Calculated properties

| Formula | Case | Theory | Remark | Mean size of the quadrupole coupling C_Q of ⁷¹Ga (over all) [MHz] | Mean size of the quadrupole coupling C_Q of ⁷¹Ga (over the 21 bonded to 4 O) [MHz] | Mean size of the quadrupole coupling C_Q of ⁷¹Ga (over the 3 bonded to 5 O) [MHz] |
|---|---|---|---|---|---|---|
| low-density non-crystalline InGaZnO4 (mass density 5.53 g/cm³) | 24 Ga atoms, quenched, defect-free, sample ID 5 | HSE06 on r2SCAN geometries | such values missed their lab check; a learned potential made the glass | 18.0 | 18.2 | 16.7 |